r²SCAN+D3(BJ)-ATM gives Zn5MgS2Se4 (Cm) a mean electronic dielectric constant ε∞ of 5.654 and a directionally averaged long-wavelength refractive index of 2.378.

r²SCAN gives Mo2InKO8 (P-3m1) a mean electronic dielectric constant ε∞ of 2.949 and a directionally averaged long-wavelength refractive index of 1.717.

SOGGA predicts that Cs2SeI4 (I4/mmm) (+1.2% (001) biaxial strain) has a mean electronic dielectric constant ε∞ of 3.673 and a directionally averaged long-wavelength refractive index of 1.916.

r²SCAN+D3(BJ) predicts that LaRb2CsI6 (R3) has a mean electronic dielectric constant ε∞ of 2.801, a directionally averaged long-wavelength refractive index of 1.673 and a linear birefringence (e-ray index minus o-ray index) of 0.000.